Formula, Symmetry, Functional, Density [g/cm³], Cohesive energy [eV/atom], States at Fermi level [per eV per atom]
Mg2Al, P-62m, r2SCAN, 2.06, 2.33, 0.369